DFT results

crystal, symmetry, case, functional, result
trigonal Mg3Hg2ZnS6, P3m1, -, PBEsol, frequency of the lowest Γ-point optical mode (negative values denote imaginary frequencies) 21.58 1/cm
Cs2TlVSe4, I-42m, -, HSE06, theoretical VBM–CBM gap 2.58 eV
tetragonal Ta2Si3C4Ge, I-4m2, -1.5% biaxial strain in the (110) plane, r²SCAN, a-axis length 3.309 Å; c 24.59 Å; ρ_calc 6.994 g/cm3; nearest-neighbor distance averaged over all atoms 1.990 Å; shortest center-to-vertex distance in the Ta coordination polyhedron 2.077 Å; longest Ta bond length in the first coordination shell 2.083 Å
monoclinic HgSb2Se2Cl2, C2/m, "+2.4% biaxial strain in the (001) plane, other dimensions held", evGW@r2SCAN, theoretical VBM–CBM gap 1.91 eV
rhombohedral PtP2O2, R-3m, at 3 GPa, rVV10, frequency of the lowest Γ-point optical mode (negative values denote imaginary frequencies) 30.54 1/cm
trigonal CsGaPH, P3m1, -, SOGGA11-X, V/N 23.6 A^3/atom
infinite-layer SrCuO2, -, +2.25% shear strain between [110] and [001], HSE06, frequency of the lowest Γ-point optical mode (negative values denote imaginary frequencies) 147.6 1/cm
tetragonal LaCu2GaGe, I4mm, -, HSE06, frequency of the lowest Γ-point optical mode (negative values denote imaginary frequencies) 67.23 1/cm